First-principles data

[DFT-r2SCAN] a-InGaZnO4 at a low density of 4.75 g/cm³, O atom (bonded to 1 In, 1 Ga and 2 Zn; 3.26 Å from the defect) at an O vacancy holding one H (charge -1; as H on metal; the missing O was bonded to 1 In, 2 Ga and 1 Zn; nearest metals Ga at 1.9 Å, Ga at 2.2 Å, In at 2.3 Å, Ga at 2.9 Å and Zn at 3.0 Å) (remark: such values missed their lab check; a learned potential made the glass; metals trap two of the electrons, and in HSE06 such forms are almost never as stable as charge +1; the sign means little, as η is near 1): quadrupole coupling C_Q of ¹⁷O = -1.80 MHz, field-gradient asymmetry η = 0.96